Computed values

r2SCAN+rVV10 gives Fm-3m HfN(100) on P-421m BaS3(001) a minimum interfacial distance of 2.50 Å and an interface dipole Δ of -2.08 eV.

r2SCAN+rVV10 predicts that the tetragonal KrF$_2$(101)/trigonal SiO$_2$(10$\bar{1}$0) interface has a minimum interfacial distance of 1.57 Å.

r2SCAN+rVV10 with HSE06 band edges predicts that a cubic Nb(110)/hexagonal SrAgP(10$\bar{1}$0) stack (remark: this method failed a lab check: a barrier's change between two metals on one substrate) has an n-type Schottky barrier of 0.902 eV and a p-type Schottky barrier of 0.0407 eV.

r2SCAN+rVV10 predicts that the tetragonal BaTiO$_3$(110)/tetragonal SnO$_2$(100) interface has a work of separation of 1.50 J m-2, a minimum interfacial distance of 2.01 Å and an interface dipole Δ of -1.80 eV.